| Compound | Functional | Remark | r(Hf–N) within the adsorbate [angstrom] |
|---|---|---|---|
| Hf(NH3)Cp adsorbed on Hf/N-terminated HfN(100) | rev-vdW-DF2 | some starts fell apart, so it may be short-lived | 2.34 |